DFT results

r2SCAN+rVV10 gives SiCl4 adsorbed on fluorinated wurtzite ZnO(0001), with 5.6 bridging F per nm² (coverage 0.92 per nm², intact) (remark: the slab has an unscreened polarization field; at best metastable, as a reacted form is lower in r2SCAN+rVV10; a bond of the surface opens) a min. d(Cl–Zn), adsorbate Cl to surface Zn of 2.44 Å, a min. d(Si–F), adsorbate Si to surface F of 1.63 Å and a largest Δr(Si–Cl) upon adsorption of 0.240 Å.